Simulation summary

V7Cu [Im-3m] by DFT (LDA) => density of states within about 0.2 eV of the Fermi energy 1.155 states/eV per atom
ZnSbTe [Pmn2₁] by r2SCAN+SOC => density of states within about 0.2 eV of the Fermi energy 0.403 states/eV per atom
Hf₂Ta₃Pt [R-3m] by MS-B86bl => density of states within about 0.2 eV of the Fermi energy 0.676 states/eV per atom
WRh [Pmma], -1.2% (010) biaxial strain by hybrid DFT (HSE06) => density of states within about 0.2 eV of the Fermi energy 0.543 states/eV per atom, average electron speed at the Fermi level 6.187 10⁵ m/s, mean biaxial stress (tension positive) -8.496 GPa